{"formula": "(1-30)-oriented Al3AuCs4Fe3H18 surface", "sg": "P-1, No. 2", "case": "spin polarisation off", "xc": "r²SCAN+rVV10", "remark": "may be polar", "surface energy σ [J m⁻²]": 0.28}
{"formula": "La3Cu3BiSb3", "sg": "C2", "xc": "perturbation theory (r²SCAN)", "ion-clamped dielectric constant passed to AMSET": 22.7}
{"formula": "Sc2B2O", "sg": "R-3m", "xc": "r2SCAN meta-GGA", "G [GPa]": 169, "modulus of elasticity [GPa]": 392}
{"formula": "NaYMg2Cd4Te8", "sg": "P-3m1", "case": "bands: hse06, direction: fastest, kelvin: 300, field: 100, length: 50", "xc": "ensemble Monte Carlo (on r²SCAN's valleys corrected by HSE06)", "remark": "still rising where the simulation ends", "maximum electron drift velocity [10⁷ cm/s]": 0.74}